Compound; Symmetry; Theory; Density of states within about 0.2 eV of the Fermi level [states/eV per atom]
tetragonal LaPtInGa2; P4/nmm; PBEsol; 0.442